Simulation summary

Within DFT-PBEsol, Ca4Ni3PtGa2 intermetallic (Cm, #8) is found to have a formation enthalpy of -0.50 eV atom⁻¹.
Ti6PtAu intermetallic (Pm-3, #200) was studied in DFT (r2SCAN), where its formation enthalpy equals -0.55 eV atom⁻¹.
Within DFT-PBEsol, V2H (C222) is found to have a formation enthalpy of -0.20 eV atom⁻¹.
MgYAgAu (I4/mmm) was studied in DFT (LDA), where its formation enthalpy equals -0.54 eV atom⁻¹.
Within r2SCAN+D3(BJ)-ATM, LiScSTe (Cc, #9) (remark: doubtful: it includes the strain energy of another functional's geometry) is found to have a formation enthalpy of -1.53 eV atom⁻¹.
the potassium silver titanium selenide KAg3TiSe4 (P-43m, #215) was studied in GAM, where its formation enthalpy equals -0.54 eV atom⁻¹.
V6AlSn intermetallic (Amm2, #38) was studied in TM, where its formation enthalpy equals -0.17 eV atom⁻¹.
Mo2SSeTe2 (P3m1, #156) was studied in r2SCAN+D3(BJ), where its formation enthalpy equals -0.55 eV atom⁻¹.